DFT results

isolated Na⁰–Cr⁰ atom pair, lowest-energy state found, separate α and β spatial orbitals; scalar-relativistic PBE0 (remark: unlike r2SCAN's); excess of α over β electrons at an interatomic distance of 0.5 Å 1
H2S adsorbed on an amorphous SiO2 surface with 2.1 –OTMS and 2.1 OH per nm², molecular adsorbate, areal density 0.69 nm⁻²; CCSD(T)-corrected RPA+rSE//r2SCAN+rVV10 (remark: not checked against measurements; one small patch, and a learned potential made the glass; the surface is metastable, as it has a lower form); Ead (negative values indicate attraction to the surface) -0.32 eV
reaction CH3CH* + O* → CH2CH* + OH* on the Ru(10-11) surface; optB88-vdW//rev-vdW-DF2 (remark: not checked against measurements); ΔEr (each adsorbed species calculated separately) 0.36 eV
unmodified HfO2(001) in the monoclinic phase, ordered monolayer of the sulfonic acid C4H10O3S (R-SO3H → RSO3* + H*, R = butyl, H* on a surface anion); rev-vdW-DF2 (remark: not checked against measurements; a small difference, which magnifies errors; at one density or more, includes a rearrangement of the surface); incremental reaction energy per added molecule (2.53 → 3.79 nm⁻², negative if exothermic) -2.8 eV
wurtzite AlN doped with 8.33% Lu on the cation sites, (0001) film, -1% epitaxial strain, one Al44Lu4N48 SQS supercell; r²SCAN (remark: not checked against measurements); open-circuit LA velocity along c, vL^D 9.57 km s⁻¹
amorphous InGaZnO4 (cooled at 3 K/ps), O atom (neighbours Zn at 2.03 Å (which has 4 O), In at 2.12 Å (6 O), In at 2.26 Å (6 O), In at 2.42 Å (5 O); 3.22 Å from the defect) at interstitial H (charge -1; as H on metal; nearest metals In at 1.8 Å, Zn at 1.9 Å, Zn at 2.1 Å, Zn at 2.3 Å and In at 3.2 Å); HSE06 ΔSCF on r2SCAN geometries (remark: not checked against measurements; a learned potential made the glass; usually not the lowest form at this charge; includes a lasting rearrangement of the glass; without the cell's charged background, about 0.2 eV higher per unit of positive charge); EB(O 1s) − ⟨EB(O 1s, defect-free film)⟩ -0.23 eV
bare Si(100), with buckled dimers (p(2×2)), band of the C-H stretch of CH3 bonded to N (one mode per cell) at the reacting site after the step Hf(NEtMe)4 → Hf(NEtMe)3* + NEtMe*, 1.2 nm² cell; GGA-PBEsol (remark: the product may have lower forms); mean internuclear distance r of the bonds taking part in the stretch 1.109 Å
rutile TiO2, V_O, charge +1, spin 1/2, about Cs symmetry, nucleus: O with 3 Ti at 1.87 to 2.00 Å, 2.0 Å from the atom with the most spin; HSE (remark: the defect's images may have set the spin's place; its structure isn't quite that of the measured centre); ¹⁷O principal hyperfine coupling constant (smallest in magnitude) 0.48 MHz; ¹⁷O principal hyperfine coupling constant (middle by magnitude) 8.92 MHz; principal component of A(¹⁷O) with the largest absolute value 11.9 MHz; core-polarisation term of the isotropic ¹⁷O HFCC -1.58 MHz
Mo((CH3)3CN) adsorbed at the (110) face of Mo5Si3 with Si termination; rev-vdW-DF2; shortest Mo-Si distance (adsorbate Mo, surface Si) 2.34 Å; shortest bond from adsorbate Mo to surface Mo 2.57 Å; shortest N-Mo distance (adsorbate N, surface Mo) 2.12 Å; largest C-C bond length inside the adsorbate 1.54 Å; Mo–N bond length in the adsorbate 2.09 Å; C–N bond length in the adsorbate 1.50 Å
bare NiSi (010) substrate (Pnma axes, b < a, c), reacted CF3 (split into CF2 (on Si) and F (on Si)), coverage = 0.89/nm2; r2SCAN on r2SCAN+rVV10 geometries (remark: the thin slab distorts; the surface is metastable, as it has a lower form; other products may be lower); work function after adsorption 5.29 eV
the reaction cyclo[CH(O)CHCHCHCHCH]* + O* → cyclo[CCHCHCH(O)CHCH]* + OH* on Mo(110); harmonic transition-state theory on rev-vdW-DF2 (remark: this method missed its lab check on barriers); log10 of the forward reaction rate per site in s⁻¹ at unit coverages and 200 °C -4.4; log10 of the forward reaction rate per site in s⁻¹ at unit coverages and 300 °C -1.4; log10 of the forward reaction rate per site in s⁻¹ at unit coverages and 400 °C 0.7; log10 of the site-normalized backward rate constant in s⁻¹ at unit coverages, 300 °C 8.5
vacuum-separated ZrO2 (110) slab containing 8 cation planes and constructed from the non-centrosymmetric orthorhombic structure (space group Pca2_1), polar axis along c, under -3% biaxial strain, clean surfaces; HSE06 on r2SCAN+rVV10 geometries (remark: this method missed its lab check; it may have no barrier to the lower form; only metastable; the k-mesh can miss a band edge); ionization energy (IE) from the bulk VBM to the higher of the two faces' vacuum levels 7.69 eV; ionisation potential from the bulk valence band maximum at the lower-vacuum-level face 6.78 eV
WOF adsorbed on W(110); r2SCAN+rVV10//rev-vdW-DF2 (remark: the same calculation in rev-vdW-DF2 missed its lab check on binding energies); Gibbs adsorption energy within the harmonic approximation at 200 °C and 10 Pa -5.04 eV; Gibbs adsorption energy within the harmonic approximation at 300 °C and 10 Pa -4.74 eV; Gibbs adsorption energy within the harmonic approximation at 400 °C and 10 Pa -4.46 eV
ZrO2 (polar orthorhombic, Pca2_1) co-doped with Al on 6.25% and Ga on 6.25% of cation sites, with charge-compensating vacancies on 3.12% of the O sublattice, zero external stress, random alloy modelled by one Zr28Al2Ga2O62 SQS; DFT-LDA (remark: not checked against measurements; the polar phase is strongly distorted); mean electronic dielectric constant 5.24
fluorinated bixbyite In2O3(111), with 3.4 bridging F per nm², after adsorbing 0.6 HF per nm², 1.78 nm² cell; rev-vdW-DF2//r2SCAN+rVV10; modification-induced vacuum level shift, measured against the potential deep inside the slab -0.15 eV
Ir substituting for Mo in free-standing monolayer 2H-MoTe2; r2SCAN+rVV10; q at EF = E_VBM + Eg/2 0.00 e
La5Pb3As [P6_3/mcm, #193], r2SCAN-relaxed structure; r2SCAN + SOC + Boltzmann transport with a constant mean free path (remark: the same calculation in r2SCAN missed its lab check; its Fermi surface is small, so slight doping could change this greatly; the mean Hall coefficient's sign depends on the scattering that is assumed); apparent charge-carrier density from the modulus of the mean Hall constant at 295 K 0.0315 ×10²² cm⁻³; Hall mobility μH at 295 K per nanometer of mean free path 4.64 cm²/(V s)
bare (111) face of copper, reaction [C2H3O2]* + Ta(NMe2)5 → NMe2* + [C2H3O2]Ta(NMe2)4* (Ta(NMe2)5 = pentakis(dimethylamido)tantalum) at a full inhibitor layer of acetic acid (bound by AcOH → C2H3O2* + ½ H2; 6.7 per nm²), less one molecule per cell,, 1.48 nm² periodic slab, gas held at 10 Pa; transition-state theory on r2SCAN+rVV10 (remark: not checked against measurements; a surface atom is drawn up, over an unknown barrier; from a constrained structure, not a true saddle; the constraint may raise the top; with estimated vibrations); log10 A (s⁻¹), reaction from the adsorbed state, 250 °C 14.1; log k (base 10, k in s⁻¹) for the surface reaction from the adsorbed state at 250 °C -2.7
amorphous GeSe2, reaction Se-Se + HF → Se-F + H-Se of one molecule with one Se-Se bond, at one 2.31 Å bond picked as typical, with the attacked Se bonded to 1 Se and 1 Ge, and the leaving Se to 1 Se and 1 Ge at an angle of 100° to the bond; PBE0-D3(BJ) on r2SCAN+rVV10 geometries (remark: barely checked against measurements; a learned potential made the glass; probably about 0.2 eV too low, to judge by coupled cluster on molecules; the attacked bond doesn't fully break); E(TS) − E(free molecule) − E(empty glass) 2.06 eV; E_act with respect to the molecule's most favorable state next to the bond 2.41 eV
Ca2SnO4 in the Ruddlesden-Popper structure, stress-free, space group Pbca, the ideal Ruddlesden-Popper cell's axes a ≤ b, single domain at 0 K and fixed strain; r2SCAN+rVV10 with PBEsol's Born charges and ε∞ (remark: not checked against measurements); b-axis relative permittivity between −1 and +1 MV/cm 13.1; field-induced polarization along b at 1 MV/cm 1.07 μC/cm2; dielectric energy density at an applied field of 1 MV/cm in the b direction 0.54 J/cm³
amorphous In-Ga-Zn-O (In:Ga:Zn = 1:3:2), In atom (bonded to 5 O; 3.63 Å from the defect) at interstitial H (charge -1; as H on metal; nearest metals Zn at 1.6 Å, Ga at 1.8 Å, Zn at 2.8 Å, Zn at 2.9 Å and Ga at 2.9 Å); HSE06 on r2SCAN geometries (remark: such values missed their lab check, which had only other elements; a learned potential made the glass; usually not the lowest form at this charge); C_Q (e²qQ/h) of ¹¹⁵In -165 MHz
amorphous In-Ga-Zn-O (In:Ga:Zn = 4:2:3), O atom (bonded to 3 In; 3.40 Å from the defect) at an O vacancy holding two H (charge +2; as one H on metal and a hydroxyl; the missing O was bonded to 4 In; nearest metals In at 2.1 Å, In at 2.3 Å, In at 2.6 Å, In at 2.6 Å and In at 3.3 Å); r²SCAN (remark: not checked against measurements; a learned potential made the glass; without the cell's charged background, about 0.2 eV higher per unit of positive charge; with the core hole its sign may differ); O 1s XPS binding energy shift (initial-state approximation) referenced to the mean of all O sites in the defect-free film -0.38 eV; initial-state oxygen 1s core-electron binding energy minus that of the same atom without the defect 0.15 eV
SiHF2 on Si-terminated Mo3Si(110); rev-vdW-DF2 (remark: this method missed its lab check); formation energy relative to HF(g), SiH4(g) and H2(g) -3.48 eV
polar orthorhombic (Pca21) ZrO2 with Ni on 6.25% of the cation sites and compensating vacancies on 3.12% of the O sites, zero external stress, random alloy modelled by one Zr30Ni2O62 SQS; HSE (remark: not checked against measurements); unit-cell edge length a 5.246 Å; b-axis lattice parameter 5.058 Å; c lattice parameter 5.095 Å
Ruddlesden-Popper Ba4Sn3O10, stress-free, space group I4/mmm, the ideal Ruddlesden-Popper cell's axes a ≤ b, single domain at 0 K and fixed strain; DFT-LDA; εa(0) 20.6; static εr along b 20.6; static permittivity εc 16.1
substitutional I at the Sc site 0.2 Å below the Al/Sc-terminated Al3Sc(111) surface, optimized geometry has I off its nominal site; RPBE on rescaled rev-vdW-DF2 geometries (remark: the same calculation in rev-vdW-DF2 missed its lab check on pure metals); energy to replace one scandium atom with iodine, referred to gaseous HI less half a molecule of H2 and to solid scandium 0.95 eV; E_seg (vs. equivalent site 4.9 Å deep, negative when this site is preferred) -4.59 eV
beta-Si3N4, vanadium atom occupying a Si lattice site, charge +1, atom: Si with 4 N at 1.72 to 1.77 Å, 3.1 Å from the defect; r2SCAN ΔSCF (remark: such values missed their lab check; the frozen core may make Si's shifts 10 to 20% too large); Si 2p core-electron binding energy shift (ΔCEBE) relative to the pristine lattice 0.56 eV; initial-state contribution to the Si 2p core-level shift relative to the perfect crystal 0.64 eV; final-state term of the Si 2p CLS (referenced to the defect-free bulk) -0.08 eV
amorphous In-Ga-Zn oxide (In:Ga:Zn = 3:1:1), O atom (bonded to 2 In and 1 Ga; 3.85 Å from the defect) at interstitial H (charge -1; as a hydroxyl; nearest metals In at 2.7 Å, In at 2.7 Å, In at 3.0 Å, In at 3.3 Å and In at 3.5 Å); LAK on r2SCAN geometries (remark: such values missed their lab check; a learned potential made the glass; it may ionize in a larger cell; metals trap two of the electrons, and in HSE06 such forms are almost never as stable as charge +1); C_Q (e²qQ/h) of ¹⁷O 3.13 MHz
C [Fd-3m, #227], S_C, charge 0, atom: C with 3 C at 1.44 to 1.55 Å and 1 S at 1.71 Å, 1.7 Å from the defect; PBEsol ΔSCF on r2SCAN geometries (remark: such values missed their lab check); C 1s core-electron binding energy shift (ΔCEBE) relative to the pristine lattice -1.34 eV
amorphous In-Ga-Zn-O (In:Ga:Zn = 3:1:2), In atom (bonded to 7 O at 2.14 to 2.43 Å), defect-free, melt-quenched sample 6; HSE06 on r2SCAN geometries (remark: such values missed their lab check, which had only other elements; a learned potential made the glass); C_Q (e²qQ/h) of ¹¹⁵In -128 MHz
amorphous Ga2O3, Ga atom (bonded to 4 O; to 5 O without the defect; 2.38 Å from the defect) at an O vacancy holding two H (charge +2; as one H on metal and a hydroxyl; the missing O was bonded to 3 Ga; nearest metals Ga at 1.8 Å, Ga at 1.9 Å, Ga at 2.4 Å, Ga at 3.1 Å and Ga at 3.5 Å); r²SCAN (remark: such values missed their lab check; a learned potential made the glass); ⁷¹Ga NMR quadrupolar coupling parameter C_Q 53.9 MHz; EFG asymmetry parameter η 0.23
TiCl4 adsorbed on fluorinated bixbyite Y2O3(111) with 3.1 bridging F per nm², molecular adsorbate, areal density 0.52 nm⁻²; RPA@PBEsol//r2SCAN+rVV10 (remark: not checked against measurements; partly dissociated, with a bond stretched by over 18%; a bond of the surface opens); Ead (negative values indicate attraction to the surface) -2.58 eV